HISS+SOC gives a thin (10-10)-oriented layer of Pt3GeBi5 (roughly 11 angstroms thick, using the ordered phase's crystallographic axes, outermost bismuth atoms replaced by tin) an electron work function of 4.40 eV.
r²SCAN predicts that hexagonal CuNiSrSi(11-20) (space group P-6m2, #187) (10.1 Å thick) has an electron work function of 3.29 eV.
mBEEF gives a neutral iridium-on-scandium antisite defect in orthorhombic CrIrSc2O8 (space group Cmmm, #65) (24-atom supercell) a density of states within about 0.4 eV of the Fermi energy of 0.385 states/eV per atom, an electron spin polarization in an energy window around E_F of 39.31 %, a total spin magnetic moment of the cell of 3.993 μ_B and a largest local magnetic moment (spin contribution) of 2.293 μ_B.
r²SCAN predicts that the (11-20) surface of InGaF6 (space group R-3) (5.2 Å film) has a surface energy γ of 0.83 J m⁻².
r²SCAN predicts that neutral interstitial gold in cubic AuTi3C (space group Pm-3m, #221) (vs. pure elements, 40 atoms/cell) has a defect formation enthalpy ΔH_f of 3.51 eV.
r²SCAN gives a neutral vacant lead site in tetragonal PbAgCs2Cl6 (space group I4/m, #87) (40-atom supercell) (remark: doubtful: the average over energy may be far from the value at the Fermi level itself, and can even change the other way) a density of states within about 0.4 eV of the Fermi energy of 0.176 states/eV per atom.
r²SCAN predicts that strontium substituting for barium (18-fold site) in hexagonal Ga5Ba3 (space group P6_3/mmc, #194) (1 in every 12 substituted) has a density of states within about 0.4 eV of the Fermi energy of 0.394 states/eV per atom.
r2SCAN+D3(BJ)-ATM predicts that Ti substituting for Sc (site 1 of 3) in ScAlN2 (space group P4mm) (1 in 12) has a substitution energy E_sub of 0.38 eV.
r²SCAN predicts that a neutral vacant aluminum site (next to 10 Al and 2 Cu) in cubic Al7Cu (space group Fm-3m, #225) (Al-rich environment, 64 atoms per supercell) has a defect formation enthalpy ΔH_f of 0.90 eV.
GGA-PBEsol gives tetragonal PtCo2Ir(100) (space group P4/nmm, #129) (3.7 Å thick) an electron work function of 5.25 eV.
HISS predicts that a (100) film of Ta3Mo (about 9 Å thick ({110} on the underlying cubic axes), with Cr for the outermost Mo) has a calculated bandgap of 0.00 eV.
LDA gives tetragonal FeMnBaP2(100) (space group I-4m2, #119) (7.6 Å thick) (remark: doubtful: it includes the strain energy of another functional's geometry) a surface energy γ of 1.34 J m⁻².
HSE gives a neutral magnesium-on-scandium antisite defect in rhombohedral Au4ScMg2Sr (space group R-3m, #166) (32-atom supercell) a density of states within about 0.4 eV of the Fermi energy of 0.396 states/eV per atom.
PBEsol+DMFT predicts that LuMn2Ge2 (space group I4/mmm) has a largest screened d-shell local moment in the paramagnetic phase of 2.114 μ_B and a maximum short-time (τ = 0) d-shell moment of 2.717 μ_B.
r²SCAN predicts that tetragonal NiCo4V4 (space group I4/mmm, #139) has a crystal density of 8.121 g/cm^3, an average nearest-neighbor distance of 2.432 Å, a lattice parameter a of 7.765 Å, a lattice parameter c of 3.379 Å, an average bond length from Co to its 12 closest atoms of 2.503 Å and an average bond length from Ni to its 12 closest atoms of 2.463 Å.
GAM gives neutral interstitial scandium in orthorhombic NiScSi3 (space group Cmmm, #65) (vs. pure elements, 50 atoms/cell) (remark: doubtful: it includes the strain energy of another functional's geometry) a defect formation enthalpy ΔH_f of -1.16 eV.